DFT results

When CH3CH2C adsorbed on C54-TiSi2(111) with Si termination is calculated with RPBE//rev-vdW-DF2 (remark: the same calculation in rev-vdW-DF2 missed its lab check), the formation energy referenced to gas-phase CH4 and H2 is 3.41 eV.